Calculated properties

When interstitial Ti in wurtzite GaN (P63mc) (charge +3, spin 1/2, about Cs symmetry, nucleus: Ga with 4 N at 1.83 to 2.21 Å, 1 Ti at 2.46 Å and 3 Ga at 2.63 to 2.72 Å, 2.46 Å from the atom with the most spin) is calculated with HSE06 (remark: the isotropic part lacks core polarization), the Fermi contact term for ⁶⁹Ga is -36.2 MHz and the ⁶⁹Ga anisotropic hyperfine parameter b (A∥ = a + 2b) is 11.9 MHz.